According to r2SCAN ΔSCF, a Zn atom (neighbours O at 1.94, 1.96, 1.98 and 2.06 Å; nearest metal Zn at 2.92 Å; 2.43 Å from the defect) at interstitial H (charge +1; as a hydroxyl; nearest metals Zn at 2.4 Å, Zn at 2.5 Å, In at 2.5 Å, Zn at 2.5 Å and Ga at 2.6 Å) in amorphous In-Ga-Zn oxide (In:Ga:Zn = 5:1:6) (remark: not checked against measurements; a learned potential made the glass; without the cell's charged background, about 0.2 eV higher per unit of positive charge) has a Zn 2p core-level shift (CLS) from the mean Zn binding energy in the pristine film of 0.40 eV.
According to LAK ΔSCF on r2SCAN geometries, a Zn atom (neighbours O at 1.88, 1.98 and 2.06 Å; H at 1.71 Å; nearest metal Ga at 2.81 Å; 1.71 Å from the defect) at an O vacancy holding one H (charge +1; as H on metal; the missing O was bonded to 1 Ga and 2 Zn; nearest metals Zn at 1.9 Å, Zn at 2.1 Å, Ga at 2.1 Å, Zn at 2.8 Å and In at 3.3 Å) in amorphous InGaZnO4 (remark: not checked against measurements; a learned potential made the glass; includes a lasting rearrangement of the glass; without the cell's charged background, about 0.2 eV higher per unit of positive charge) has a Zn 2p core-level shift (CLS) from the mean Zn binding energy in the pristine film of 0.38 eV.
At the r2SCAN ΔSCF level, a Zn atom (neighbours O at 2.00, 2.05, 2.06, 2.10 and 2.12 Å; nearest metal Ga at 2.96 Å) in a-In–Ga–Zn–O with cation ratio In:Ga:Zn = 1:3:2 (defect-free, melt-quenched sample 4) (remark: not checked against measurements; a learned potential made the glass) shows a Zn 2p core-level shift (CLS) from the mean Zn binding energy in the pristine film of -0.22 eV.
According to r2SCAN ΔSCF, a Zn atom (with a share of the trapped electrons; neighbours O at 1.92 and 1.93 Å; nearest metal Zn at 2.44 Å; 4.16 Å from the defect) at interstitial H (charge -1; as a hydroxyl; nearest metals Ga at 2.4 Å, Zn at 2.4 Å, Zn at 2.7 Å, Zn at 3.1 Å and Zn at 3.2 Å) in a-GaZnO (Ga:Zn = 1:1) (remark: not checked against measurements; a learned potential made the glass; metals trap two of the electrons, and in HSE06 such forms are almost never as stable as charge +1; includes a lasting rearrangement of the glass; without the cell's charged background, about 0.2 eV higher per unit of positive charge) has a Zn 2p core-level shift (CLS) from the mean Zn binding energy in the pristine film of 0.41 eV.
According to LAK ΔSCF on r2SCAN geometries, a Zn atom (neighbours O at 1.94, 1.94 and 1.95 Å; H at 1.64 Å; nearest metal Zn at 2.97 Å; 1.64 Å from the defect) at interstitial H (charge -1; as H on metal; nearest metals Zn at 1.6 Å, Zn at 1.7 Å, Zn at 2.4 Å, Zn at 2.6 Å and Zn at 3.1 Å) in a-InZnO (In:Zn = 1:5) (remark: not checked against measurements; a learned potential made the glass; usually not the lowest form at this charge; without the cell's charged background, about 0.2 eV higher per unit of positive charge) has a Zn 2p core-level shift (CLS) from the mean Zn binding energy in the pristine film of 0.03 eV.
According to HSE06 ΔSCF on r2SCAN geometries, a Zn atom (with a share of the trapped electrons; neighbours O at 1.92 and 1.94 Å; nearest metal Zn at 2.39 Å; 1.74 Å from the defect) at an O vacancy holding one H (charge -1; as H on metal; the missing O was bonded to 1 In and 3 Zn; nearest metals Zn at 1.5 Å, Zn at 1.7 Å, Zn at 1.8 Å, Zn at 2.6 Å and Zn at 2.9 Å) in a-InZnO (In:Zn = 1:3) (remark: not checked against measurements; a learned potential made the glass; metals trap two of the electrons, and in HSE06 such forms are almost never as stable as charge +1; without the cell's charged background, about 0.2 eV higher per unit of positive charge) has a Zn 2p core-level shift (CLS) from the mean Zn binding energy in the pristine film of 0.47 eV.
At the PBEsol ΔSCF on HSE06 geometries level, a Zn atom (bonded to 4 O at 1.97 to 1.98 Å; 5.6 Å into the ZnO from the interface) in a stack of a-Al$_2$O$_3$/ZnO(11-20) (remark: atoms' shifts narrowly missed their lab check; one small model of the interface) shows a Zn 2p core-level shift with respect to the mean binding energy in the ZnO interior of 0.01 eV, a Zn 2p BE shift due to initial-state effects, relative to the average BE inside the ZnO of 0.01 eV and an electronic relaxation contribution to the Zn 2p BE shift from the average over interior zinc atoms of the ZnO of 0.00 eV.
At the HSE06 ΔSCF on r2SCAN geometries level, a Zn atom (neighbours O at 1.89, 1.96, 1.97 and 2.04 Å; nearest metal In at 3.05 Å) in a-In–Ga–Zn–O with cation ratio In:Ga:Zn = 2:1:1 (defect-free, melt-quenched sample 7) (remark: not checked against measurements; a learned potential made the glass) shows a Zn 2p core-level shift (CLS) from the mean Zn binding energy in the pristine film of -0.40 eV.
At the HSE06 ΔSCF on r2SCAN geometries level, a substitutional Ge impurity at the Zn site in ZnO (charge +2, atom: Zn with 4 O at 1.93 to 2.11 Å, 3.3 Å from the defect) (remark: such values missed their lab check, which had only other elements) shows a Zn 2p binding energy shift with respect to the pristine bulk of 1.10 eV.
At the LAK ΔSCF on r2SCAN geometries level, a Zn atom (neighbours O at 1.94, 1.94 and 1.96 Å; H at 1.74 Å; nearest metal Zn at 3.14 Å; 1.74 Å from the defect) at an O vacancy holding one H (charge +1; as H on metal; the missing O was bonded to 1 In, 2 Ga and 1 Zn; nearest metals Zn at 1.9 Å, In at 2.0 Å, Ga at 2.4 Å, Ga at 2.9 Å and Ga at 3.2 Å) in amorphous In-Ga-Zn oxide (In:Ga:Zn = 1:2:1) (remark: not checked against measurements; a learned potential made the glass; includes a lasting rearrangement of the glass; without the cell's charged background, about 0.2 eV higher per unit of positive charge) shows a Zn 2p core-level shift (CLS) from the mean Zn binding energy in the pristine film of -0.29 eV.
According to HSE06 ΔSCF on r2SCAN geometries, a Zn atom (neighbours O at 1.98, 1.98, 2.00 and 2.04 Å; nearest metal Zn at 2.85 Å) in amorphous In-Zn oxide (In:Zn = 1:1) (defect-free, quenched sample 3) (remark: not checked against measurements; a learned potential made the glass) has a Zn 2p core-level shift (CLS) from the mean Zn binding energy in the pristine film of -0.03 eV.
At the LAK ΔSCF on r2SCAN geometries level, a Zn atom (neighbours O at 1.98, 1.99, 2.01, 2.06 and 2.27 Å; nearest metal Ga at 2.72 Å) in a-In–Ga–Zn–O with cation ratio In:Ga:Zn = 2:2:1 (defect-free, melt-quenched sample 4) (remark: not checked against measurements; a learned potential made the glass) shows a Zn 2p core-level shift (CLS) from the mean Zn binding energy in the pristine film of -0.31 eV.
At the LAK ΔSCF on r2SCAN geometries level, a Zn atom (neighbours O at 1.96, 2.02 and 2.08 Å; H at 1.68 Å; nearest metal Zn at 2.79 Å; 1.68 Å from the defect) at an O vacancy holding one H (charge +1; as H on metal; the missing O was bonded to 4 In and 1 Zn; nearest metals Zn at 1.9 Å, In at 2.4 Å, In at 2.6 Å, In at 2.8 Å and In at 2.8 Å) in amorphous In-Zn oxide (In:Zn = 5:1) (remark: not checked against measurements; a learned potential made the glass; without the cell's charged background, about 0.2 eV higher per unit of positive charge) shows a Zn 2p core-level shift (CLS) from the mean Zn binding energy in the pristine film of 0.55 eV.
According to LAK ΔSCF on r2SCAN geometries, a Zn atom (neighbours O at 1.85, 1.94, 1.99 and 2.28 Å; nearest metal Zn at 2.78 Å; 2.86 Å from the defect) at an O vacancy (charge +2; the missing O was bonded to 1 In, 1 Ga and 2 Zn; nearest metals Zn at 2.6 Å, Zn at 2.9 Å, Ga at 3.1 Å, In at 3.1 Å and In at 3.4 Å) in a-In–Ga–Zn–O with cation ratio In:Ga:Zn = 3:1:2 (remark: not checked against measurements; a learned potential made the glass; includes a lasting rearrangement of the glass; without the cell's charged background, about 0.2 eV higher per unit of positive charge) has a Zn 2p core-level shift (CLS) from the mean Zn binding energy in the pristine film of 0.51 eV.
According to r2SCAN ΔSCF on HSE06 geometries, a Zn atom (bonded to 3 O at 1.94 to 2.00 Å and 1 In at 2.75 Å; 2.1 Å from the defect's centre; 1.5 Å into the amorphous In3GaZn2O8 from the interface) at an O vacancy with added 2 H (charge +2; 2.0 Å into the amorphous In3GaZn2O8 from the interface) in a stack of amorphous In$_3$GaZn$_2$O$_8$ capped with amorphous Al$_2$O$_3$ (remark: atoms' shifts narrowly missed their lab check; one small model of the interface; includes a wider rearrangement of the stack; the passivant doesn't stay bonded at the defect) has a zinc 2p binding energy minus its average over the interior of the amorphous In$_3$GaZn$_2$O$_8$ lacking the defect of 0.59 eV.
At the LAK ΔSCF on r2SCAN geometries level, a Zn atom (neighbours O at 1.96, 2.04, 2.08 and 2.09 Å; H at 1.73 Å; nearest metal Zn at 2.60 Å; 1.73 Å from the defect) at interstitial H (charge -1; as H on metal; nearest metals Zn at 1.7 Å, Zn at 1.7 Å, Zn at 1.8 Å, Zn at 2.8 Å and In at 3.2 Å) in a-InZnO (In:Zn = 1:2) (remark: not checked against measurements; a learned potential made the glass; it may ionize in a larger cell; usually not the lowest form at this charge; without the cell's charged background, about 0.2 eV higher per unit of positive charge) shows a Zn 2p core-level shift (CLS) from the mean Zn binding energy in the pristine film of -0.43 eV.